DFT results

## Ge4 Ta3 Zr2 [P2<sub>1</sub>/c]
DFT (r2SCAN) results
volume: 17.4 Å³/atom

## As2 Ce1 K2 O6 [P-3m1]
DFT (r2SCAN) results
electrons per atom (filled shells, K 3p): 6.0
band centre from the valence band top (filled shells, K 3p): -12.18 eV
electrons per atom (filled shells, Ce 5d): 1.5
band centre from the valence band top (filled shells, Ce 5d): -3.05 eV
electrons per atom (filled shells, Ce 4f): 0.9
band centre from the valence band top (filled shells, Ce 4f): -1.62 eV